Simulation summary

DFT-LDA run on BrKO3 [R3m], applied [0001]–[11-20] shear of +3% finished: calculated energy band gap = 2.67 eV
r2SCAN+D3(BJ)-ATM run on AsHLi4 [I4_1/a], under uniaxial strain of -2.25% in the [001] direction finished: energy relative to the unstrained structure = 1.579 meV per atom, uniaxial stress (tension positive) = -1.514 GPa
GGA-PBEsol run on Al8CoLu2 [P4/mmm] finished: cell volume per atom = 17.0 Å³ per atom
rigid-ion Morse (force field) run on O6Si2Ti [C222], under uniaxial strain of -2% in the [100] direction finished: energy relative to the unstrained structure = 2.188 meV per atom, uniaxial stress (tension positive) = -2.242 GPa
GGA-PBEsol run on Bi2Ni3Sn2 [Cm] finished: E_f = -0.14 eV atom⁻¹
PBE+U run on Cs3F9Fe2Zn [P6_3/mmc] finished: calculated E_CBM − E_VBM over the mesh k-points only (may exceed the true Eg, taken as 0 if below 0.1 eV) = 3.20 eV
r²SCAN run on ordered Ta0.25Nb0.75O2 [Pmmm], (001) biaxial strain, ε = +0.5% finished: mean density of states in a window of roughly ±0.4 eV centred on EF = 0.438 states/eV per atom, energy relative to the unstrained structure = 1.016 meV per atom, mean in-plane stress σ∥ (positive = tensile) = 2.912 GPa
DFT-LDA run on rhombohedral LiNbO3 [R3c], -3% axial strain along [1-100] at fixed cross-section (remark: doubtful) finished: effective mass of electrons = 1.11 m₀
MEAM (force field) run on CoMnNi6 [P4/mmm], under uniaxial strain of -1.5% in the [001] direction finished: energy relative to the unstrained structure = 1.083 meV per atom, uniaxial stress (tension positive) = -2.078 GPa
GGA-PBEsol run on ordered Mg0.2Hg0.8S [I-4m2], constrained to the CdHg4S5 lattice finished: bulk modulus B = 54 GPa
PBE+D3(BJ) run on OZn, (0001) biaxial strain, ε = +1.5% finished: calculated energy band gap = 0.76 eV; vs experiment: unstrained OZn (wurtzite, P63mc): band gap = 3.37 eV
r²SCAN run on Hf2Ti3NbN6 [C2/m] finished: cell volume per atom = 10.5 Å³ per atom